## cubic CdPo [F-43m]
HSE06, intrinsic part, bands filled at 300 K results
spin-Hall conductivity (SHC) at the HSE06 level: -3 ħ/e S/cm
SHC for spin along the spin-current direction (HSE06): 0 ħ/e S/cm

## rhombohedral AlCdSbTe [R3m]
strained cells' levels (r²SCAN, without spin-orbit coupling) results
electron deformation potential: 6.8 eV

## orthorhombic Cd2MgSe2S [Cmc21]
HSE06 results
ΔHf: -1.00 eV atom⁻¹

## orthorhombic RuNb2Ta3 [Imma]
r²SCAN results
average volume per atom: 17.1 Å³ per atom

## orthorhombic ThRbF5 [Pbcm]
r²SCAN results
²²⁹Th quadrupole coupling constant: 1576.5 MHz

## triclinic CsAs2Te4 (010) [P1]
r²SCAN+rVV10 results
surface energy per unit area: 0.18 J m⁻²

## monoclinic In2PbK2O6 [C2/m]
DD-RSH-CAM with spin-orbit coupling results
calculated bandgap difference (lowest direct − fundamental, DD-RSH-CAM): 0.05 eV

## double perovskite TiNiLa2O6
r²SCAN+U results
ΔHf: -3.25 eV atom⁻¹

## chalcopyrite CdGeP2 [I-42d], carriers: electrons
a model fitted to full electron-phonon transport (PBEsol, on bands fitted to HSE06's) results
n-type PF_max (averaged over directions, model fitted to full electron-phonon matrix elements): 17 μW/(cm K²)

## YBi3S6 [P21/m]
Boltzmann equation in r²SCAN+rVV10 results
off-diagonal fraction κOD/κL at 300 K (BTE, r2SCAN): 15.71 %
ratio of maximum to minimum directional lattice thermal conductivity at 300 K from the Boltzmann transport equation with the r2SCAN functional: 3.25
lattice contribution to the thermal conductivity along the least conducting axis at 300 K, calculated by solving the BTE with the r²SCAN functional: 0.85 W/mK
r2SCAN BTE mode-averaged phonon linewidth normalized by frequency at 300 K: 3.14 %
mean κ_lat at T = 300 K obtained by solving the phonon Boltzmann equation with r2SCAN force constants: 1.61 W/mK

## orthorhombic WMg3N4 [Pmn21]
r²SCAN results
phonon thermal conductivity κph in the direction where it is highest, from the Boltzmann equation with r2SCAN at 300 K: 41.66 W/mK

## AgIn3P2Se2 [P-4m2]
r²SCAN+rVV10 results
r2SCAN-BTE κl ∥ a at 300 K: 2.12 W/mK
κ_lat,b (300 K, BTE, r2SCAN): 2.12 W/mK
κph ∥ c (300 K, BTE, r2SCAN): 0.65 W/mK
phonon mean free path at 50% cumulative lattice thermal conductivity at 300 K (BTE, r2SCAN): 10.5 nm
r2SCAN-BTE orientationally averaged lattice thermal conductivity at 300 K in the isotopically pure limit: 1.64 W/mK
Γ_4ph/Γ_total of heat-carrying phonons at 300 K (r2SCAN, BTE): 34.6 %